Calculated properties

| crystal | space group | theory | nearest-neighbour Pu–N distance [angstrom] | nearest-neighbour Ca–N distance [angstrom] |
|---|---|---|---|---|
| calcium plutonium nitride Ca2PuN2 | R-3m | r²SCAN+rVV10 | 2.44 | 2.47 |